HISS gives Sc2ZnGa (Fm-3m, No. 225) a theoretical VBM–CBM gap of 0.00 eV. DFT-PBEsol gives a neutral vacant Hf site (12-fold site) in Hf6FeNi (C2/m, No. 12) (32-atom host supercell, chemical potentials taken from the elemental phases) a formation energy E_f of 2.71 eV. r2SCAN+D3(BJ) gives Zr3S2Se3Te (Cm, No. 8) a mean atomic volume of 25.9 Å³ per atom. hybrid DFT (HSE06) gives MgZn3In4As4Se4 (R3m, No. 160) a theoretical VBM–CBM gap of 1.09 eV.